## rhombohedral CrInO3 in R-3, start: HSE06
spin-polarised G₀W₀@HSE06 results
energy of the lowest unoccupied d state relative to the CBM (G0W0 on HSE06): 0.70 eV